Calculations on rhombohedral BrMo3S3 in R-3 with r²SCAN yield a magnitude of C_Q(S) of 6.46 MHz, a highest-frequency S NQR line of 3.39 MHz, a principal EFG component V_zz at the Br site of 12.5 ×10²¹ V/m², a η_Q(Br) of 0.00, a magnitude of C_Q(Br) of 93.1 MHz and a highest-frequency Br NQR line of 46.5 MHz.